## CoPtF$_{6}$ [#163], for T = 600 K
r²SCAN+U results
cubic forces at classical thermal displacements percent of harmonic: 24
four phonon percent of heat carrying phonons scattering: 15
tunnelling percent of conductivity: 16

## AlCrF6 [R-3], at 300 K
r²SCAN+U results
cubic forces at classical thermal displacements percent of harmonic: 16
four phonon percent of heat carrying phonons scattering: 6
tunnelling percent of conductivity: 2

## LiMnPO$_{4}$ [#63], for T = 300 K
r²SCAN+U results
cubic forces at classical thermal displacements percent of harmonic: 15
four phonon percent of heat carrying phonons scattering: 8
tunnelling percent of conductivity: 7

## Ti2O(PO4)2 [C2/m], at 300 K
r²SCAN results
cubic forces at classical thermal displacements percent of harmonic: 13
four phonon percent of heat carrying phonons scattering: 16
tunnelling percent of conductivity: 13

## Cs$_{2}$Ni$_{3}$S$_{4}$ [#194], for T = 300 K
r²SCAN+rVV10 results
cubic forces at classical thermal displacements percent of harmonic: 20
four phonon percent of heat carrying phonons scattering: 8
tunnelling percent of conductivity: 3

## Pt$_{2}$AlCrO$_{8}$ [#71], for T = 600 K
r²SCAN results
cubic forces at classical thermal displacements percent of harmonic: 16
four phonon percent of heat carrying phonons scattering: 5
tunnelling percent of conductivity: 2

## SbO$_{2}$ [#33], for T = 600 K
r²SCAN results
cubic forces at classical thermal displacements percent of harmonic: 19
four phonon percent of heat carrying phonons scattering: 11
tunnelling percent of conductivity: 21

## ordered Sn$_{0.25}$Ge$_{0.75}$Te [#160], for T = 300 K
r²SCAN+rVV10 results
cubic forces at classical thermal displacements percent of harmonic: 25
four phonon percent of heat carrying phonons scattering: 15
tunnelling percent of conductivity: 8